Simulation summary

When an O atom (bonded to 1 In and 2 Ga at 1.81 to 2.23 Å) in low-density amorphous structure of InGaZnO₄ at 4.75 grams per cubic centimetre (pristine structure from quench run 1) is calculated with r2SCAN meta-GGA (remark: such values missed their lab check; a learned potential made the glass; the sign means little, as η is near 1), the ¹⁷O quadrupolar coupling constant C_Q is 3.80 MHz and the electric field gradient asymmetry parameter is 0.94.